Within rev-vdW-DF2, the cyclo[CH(SiI2)CHCHCHCH](ad) → C5H5(ad) + SiI2(ad) reaction on the Si termination of TiSi(210) (unit cell with b < c < a) (remark: close to its periodic image, so may depend on the cell's size; the saddle is mainly another motion than the bond's breaking; further bonds break past the saddle) is found to have a Si-C bond length in the transition state (breaking bond) of 2.03 Å, a ν_imag of the transition state (magnitude, slab frozen) of 23 1/cm, a q_ads(TS), net Bader charge of -1.07 e and a zero-point energy contribution to the forward activation barrier of 0.01 eV.

decomposition of adsorbed SiH(CH3)3 to adsorbed SiH(CH3)2 and adsorbed CH3 on the Ir(111) surface was studied in rev-vdW-DF2 (remark: it probably has a faster way to split), where its Si-C bond length in the transition state (breaking bond) equals 2.82 Å, its ν_imag of the transition state (magnitude, slab frozen) equals 82 1/cm, its q_ads(TS), net Bader charge equals 0.25 e and its zero-point energy contribution to the forward activation barrier equals -0.04 eV.

cyclo[CH(SiCl)CHCHCHCH]* ⟶ (Cp)* + SiCl* on TaSi2(10-12) with Si termination was studied in rev-vdW-DF2, where its Si-C bond length in the transition state (breaking bond) equals 2.09 Å, its ν_imag of the transition state (magnitude, slab frozen) equals 65 1/cm, its q_ads(TS), net Bader charge equals -0.88 e and its zero-point energy contribution to the forward activation barrier equals -0.05 eV.

Within rev-vdW-DF2, the reaction cyclo[CH(SiCl)CHCHCHCH]* → (Cp)* + SiCl* on Ni/Si-terminated NiSi(010) (axes b < a < c) is found to have a Si-C bond length in the transition state (breaking bond) of 2.60 Å, a ν_imag of the transition state (magnitude, slab frozen) of 274 1/cm, a q_ads(TS), net Bader charge of -1.11 e and a zero-point energy contribution to the forward activation barrier of -0.05 eV.

the reaction cyclo[CH(Si)CHCHCHCH]* → (Cp)* + Si* on Si/Ti-terminated C54-TiSi2(131) (axes a < b < c) was studied in rev-vdW-DF2 (remark: the saddle is mainly another motion than the bond's breaking), where its Si-C bond length in the transition state (breaking bond) equals 2.02 Å, its ν_imag of the transition state (magnitude, slab frozen) equals 38 1/cm, its q_ads(TS), net Bader charge equals -0.40 e and its zero-point energy contribution to the forward activation barrier equals 0.00 eV.

cyclo[CH(SiCl)CHCHCHCH]* ⟶ (Cp)* + SiCl* on Mo3Si(110) with Si termination was studied in rev-vdW-DF2 (remark: the barrier may be far too high, as the path may not begin at the reactant's lowest pose), where its Si-C bond length in the transition state (breaking bond) equals 3.15 Å, its ν_imag of the transition state (magnitude, slab frozen) equals 69 1/cm, its q_ads(TS), net Bader charge equals -0.63 e and its zero-point energy contribution to the forward activation barrier equals 0.03 eV.

Within rev-vdW-DF2, cyclo[CH(SiI)CHCHCHCH]* → Cp(ads) + SiI* on the Co/Si-terminated (100) surface of CoSi is found to have a Si-C bond length in the transition state (breaking bond) of 2.45 Å, a ν_imag of the transition state (magnitude, slab frozen) of 176 1/cm, a q_ads(TS), net Bader charge of -0.37 e and a zero-point energy contribution to the forward activation barrier of -0.06 eV.

Within rev-vdW-DF2, decomposition of adsorbed Si(CH3)2(OH) to adsorbed Si(CH3)(OH) and adsorbed CH3 on the Mo(110) surface is found to have a Si-C bond length in the transition state (breaking bond) of 2.21 Å, a ν_imag of the transition state (magnitude, slab frozen) of 274 1/cm, a q_ads(TS), net Bader charge of -0.55 e and a zero-point energy contribution to the forward activation barrier of -0.05 eV.

Within rev-vdW-DF2, the reaction cyclo[CH(SiCl2)CHCHCHCH]* → (Cp)* + SiCl2* on Si-terminated ZrSi2(021) (axes c < a < b) is found to have a Si-C bond length in the transition state (breaking bond) of 2.33 Å, a ν_imag of the transition state (magnitude, slab frozen) of 71 1/cm, a q_ads(TS), net Bader charge of -0.81 e and a zero-point energy contribution to the forward activation barrier of -0.01 eV.